Computed values

Mg$_{5}$Ga$_{2}$ [No. 72], (021)-oriented surface, Mg-terminated, with Mg and MgGa$_{2}$ beneath by DFT (r2SCAN) → surface relaxation Δz of the outer Mg atoms (relative to the slab center, outward positive) -0.16 Å
ScBi2 [I4/mmm] by r2SCAN+rVV10 → layer strain upon isolation from the bulk 0.4 %, repeat distance per layer in the bulk 5.52 Å, min. interlayer contact length 3.68 Å